[DFT-PBEsol] InGaAlN3 (#25), Pmm2 ordered phase, 20% dissimilar pairs: volume = 12.3 Å³/atom